With r2SCAN meta-GGA, we obtain for a vanadium interstitial defect in cubic cobalt disilicide (Fm-3m) (remark: not checked against measurements) a relative formation energy of V (most stable site = 0) under extreme Co-rich conditions, at which a native defect forms at no energy cost of 0.00 eV, a relative formation energy of V (most stable site = 0) under extreme Si-rich conditions, at which a native defect forms at no energy cost of 0.00 eV and a formation energy above that of the most favorable V site, for chemical potentials at the middle of their allowed range of 0.00 eV.